Simulation summary

- monoclinic HfO2 [P21/c], W on Hf's site next to interstitial H, charge +1, spin 1, about C1 symmetry, nucleus: O with 1 W at 2.12 Å and 3 Hf at 2.15 to 2.27 Å, 2.12 Å from the atom with the most spin: DD-PBE0 on HSE06 geometries isotropic ¹⁷O hyperfine coupling a -0.56 MHz, axial ¹⁷O hyperfine coupling b (A∥ = a + 2b) -2.78 MHz, quadrupole coupling eQVzz/h of ¹⁷O -1.84 MHz, net spin on the atom (in its Voronoi cell) 0.060 electrons